| Crystal | Symmetry | Case | Theory | Calculated energy gap [eV] |
|---|---|---|---|---|
| MgRh5 | P-62m | +1% biaxial strain in the (0001) plane | HSE06 | 0.00 |
| Mo3ZrCN3 | #38 | - | HSE06 | 0.00 |
| RhPtHf4 | #123 | - | optB88-vdW | 0.00 |
| Ca3AgSn2 | P4/mmm | - | PBEsol | 0.00 |
| Cu3AsSe3S | #160 | at 1 GPa | r2SCAN | 0.00 |
| Al3CuNi2 | #164 | - | HSE12s | 0.00 |
| Sc4InAl | Amm2 | - | optB86b-vdW | 0.00 |
| Hf3Zn2In | P4/mmm | - | r2SCAN | 0.00 |